Simulation summary

We ran GGA-PBEsol on the O3-LiMoO$_{2}$(11$\bar{2}$0) surface (slab thickness = 8.3 Å) and found that its density of states within about 0.2 eV of the Fermi energy is 0.331 states/eV per atom. We ran GGA-PBEsol on a neutral Ti vacancy in TiNiSi2 in P4/mmm (32-atom cell) and found that its average outward breathing displacement of the defect's nearest neighbours is -0.116 Å and its largest host-atom relaxation distance is 0.124 Å.